Simulation summary

## non-crystalline In₂O₃, O atom (bonded to 4 In; 3.51 Å from the defect) at interstitial H (charge -1; as a hydroxyl; nearest metals In at 2.7 Å, In at 2.9 Å, In at 2.9 Å, In at 3.0 Å and In at 3.2 Å)
r²SCAN results
remark: not checked against measurements; a learned potential made the glass; the structure isn't a minimum in HSE06; it may ionize in a larger cell; metals trap two of the electrons, and in HSE06 such forms are almost never as stable as charge +1; includes a lasting rearrangement of the glass; without the cell's charged background, about 0.2 eV higher per unit of positive charge; with the core hole its sign may differ
initial-state O 1s binding-energy shift (relative to its element's mean in the defect-free film): 0.07 eV
initial-state O 1s binding-energy shift (relative to the same atom without the defect): -0.05 eV